r2SCAN gives Li2BeO2 (lithium beryllium oxide) [I-42d] a theoretical band-gap energy of 6.48 eV.
r2SCAN gives K2MnCl6 [Fm-3m] a site magnetic moment (max.) of 2.91 Bohr magnetons, a magnetic polarization J of 0.00 T and an E(lowest non-FM order) − E(FM) of -4 meV per magnetic atom.
G0W0@r2SCAN predicts that beta-Bi2O3 (start: r²SCAN) has a lowest direct r2SCAN+G0W0 bandgap of 2.72 eV and an energy difference between the lowest direct and fundamental quasiparticle gaps (G₀W₀, r²SCAN starting point) of 0.02 eV. As measured, it has a band gap of 2.58 eV (β, tetragonal).
r2SCAN predicts that MnSc2GaO6 (manganese scandium gallium oxide) [R3m] has a net spin moment of 0.00 μ_B/atom.
r2SCAN+rVV10 gives Na3Sr3GaP4 (sodium strontium gallium phosphide) [P63mc] a net spin moment of 0.00 μ_B/atom.
r2SCAN+U predicts that NaYVO4 (sodium yttrium vanadium oxide) [P4/nmm] has a heat of formation of -2.92 eV/atom.
HSE06 gives BaLaCuSe3 (barium lanthanum copper selenide) [Cmcm] a cell volume per atom of 28.2 Å^3/atom.
r2SCAN gives ZrNb2Ni2B4 (zirconium niobium nickel boride) [Immm] a shear modulus G of 169 GPa and a modulus of elasticity of 413 GPa.
r2SCAN+U+rVV10 gives K2NiMnCl6 [P4/mbm] a net spin moment of 0.00 μ_B/atom.
GW (G0W0@r2SCAN) predicts that Tl3InS4 (thallium indium sulfide) [P-3m1] (start: r²SCAN) has a theoretical band-gap energy of 0.60 eV.
r2SCAN predicts that Co4Be3P (cobalt beryllium phosphide) [P4/mmm] has a cell volume per atom of 8.7 Å^3/atom.
PBE gives MgH2P2O5 [I41] a cell volume per atom of 31.9 Å^3/atom.